Simulation summary

We ran WC on a tantalum-on-molybdenum substitution in orthorhombic WMoO₆ (tungsten molybdenum oxide) (Amm2) (substituted fraction x = 1/4) (remark: doubtful: it includes the strain energy of another functional's geometry) and found that its substitutional energy is -1.56 eV.
We ran DFT (PBEsol) on a strontium-on-barium substitution in cubic Ba₂ZrPbO₆ (barium zirconium lead oxide) (Fm-3m) (substituted fraction x = 1/8) and found that its substitutional energy is 0.28 eV.
When a germanium-on-arsenic substitution in trigonal SrMn₂As₂ (strontium manganese arsenide) (P-3m1) (substituted fraction x = 1/12) is calculated with DFT (r2SCAN) (remark: not the ground state; doubtful: it includes the strain energy of another functional's geometry), the substitutional energy is 1.06 eV.
When a phosphorus-on-tellurium substitution in cubic PdTe₂ (palladium telluride) (Pa-3) (substituted fraction x = 1/16) is calculated with DFT-LDA (remark: doubtful: it includes the strain energy of another functional's geometry), the substitutional energy is 0.55 eV.
We ran revPBE on a molybdenum-on-ruthenium substitution in hexagonal LiBa₃Ru₂O₉ (lithium barium ruthenium oxide) (P6₃/mmc) (substituted fraction x = 1/4) (remark: not the ground state; doubtful: it includes the strain energy of another functional's geometry) and found that its substitutional energy is -5.18 eV.
We ran PBE+D3(BJ) on Sb substituting for Ti in TiSn2S6 (P-3m1) (1 in 4) and found that its substitutional energy is 3.12 eV.
When a phosphorus-on-silicon substitution (next to 3 C) in rhombohedral CSi₃ (R3m) (substituted fraction x = 1/21) is calculated with PET-OMAD-S (machine-learned potential), the substitutional energy is 1.55 eV.
We ran PET-OMAD-S (machine-learned potential) on a lithium-on-palladium substitution (next to 5 Pd and 5 Ti) in tetragonal intermetallic Ti₃Pd₅ (P4/mmm) (substituted fraction x = 1/20) and found that its substitutional energy is 0.62 eV.
When a mercury-on-cadmium substitution in cubic Sr₃CdF₈ (strontium cadmium fluoride) (Pm-3m) (substituted fraction x = 1/4) is calculated with DFT (r2SCAN) (remark: doubtful: it includes the strain energy of another functional's geometry), the substitutional energy is 2.30 eV.
We ran MACE-MPA-0 (machine-learned potential) on a gallium-on-zinc substitution in tetragonal ZnAl₂O₄ (zinc aluminum oxide) (I4₁/amd) (substituted fraction x = 1/4) and found that its substitutional energy is 0.25 eV.
When a manganese-on-titanium substitution (site 3 of 3) in monoclinic intermetallic Ti₃Co₄Al₅ (Pm) (substituted fraction x = 1/6) is calculated with PET-OMat-S (machine-learned potential), the substitutional energy is 0.93 eV.
When N substituting for O (site 1 of 6) in Ba3Sr3P4O16 (C2/m) (1 in 16) is calculated with DFT (PBE) (remark: doubtful: it includes the strain energy of another functional's geometry), the substitutional energy is 5.14 eV.
We ran MS2 on an indium-on-silicon substitution in rhombohedral Li₄Rh₂HgSi (lithium rhodium mercury silicide) (R3m) (substituted fraction x = 1/4) (remark: doubtful: it includes the strain energy of another functional's geometry) and found that its substitutional energy is 0.39 eV.
We ran MACE-MPA-0+D3(BJ) (machine-learned potential) on a gold-on-cadmium substitution (site 2 of 2) in tetragonal Cd₂MgZnTe₄ (cadmium magnesium zinc telluride) (I-4) (substituted fraction x = 1/8) and found that its substitutional energy is 1.04 eV.
When Ge substituting for B in BP (I-4m2) (under +1.5% of biaxial strain in the (001) plane, 1 in 16) is calculated with MACE-MPA-0 (machine-learned potential), the substitutional energy is 2.01 eV.
When Pb substituting for In in InF3 (R-3c) (1 in 8) is calculated with DFT (PBEsol), the substitutional energy is 2.48 eV.
We ran DFT (PBEsol) on a gallium-on-indium substitution in trigonal YScInN₃ (yttrium scandium indium nitride) (P3m1) (substituted fraction x = 1/4) and found that its substitutional energy is -0.15 eV.
We ran DFT (PBE) on Hf substituting for Ta in TaNbN2 (Cmc21) (1 in 8) (remark: doubtful: it includes the strain energy of another functional's geometry) and found that its substitutional energy is -0.39 eV.
When Cd substituting for In in PdIn (R-3m) (1 in 16) is calculated with DFT (PBEsol), the substitutional energy is 0.07 eV.
We ran PBE+D3(BJ) on a bromine-on-sulfur substitution in trigonal Hf₂SSe₃ (P3m1) (substituted fraction x = 1/4) and found that its substitutional energy is 0.37 eV.
We ran DFT (PBE) on an aluminum-on-indium substitution in tetragonal CdIn₂O₄ (cadmium indium oxide) (I4₁/amd) (substituted fraction x = 1/8) and found that its substitutional energy is -3.09 eV.
We ran DFT (PBEsol) on a gold-on-cadmium substitution in hexagonal CaCdGeP₂ (P6₃mc) (substituted fraction x = 1/6) and found that its substitutional energy is 0.31 eV.
We ran DFT (PBEsol) on Cd substituting for In in In (Im-3m) (1 in 32) (remark: doubtful) and found that its substitutional energy is 0.01 eV.
We ran AM05 on an indium-on-silicon substitution in rhombohedral Ge₇Si (R3) (substituted fraction x = 1/4) (remark: doubtful: it includes the strain energy of another functional's geometry) and found that its substitutional energy is -0.08 eV.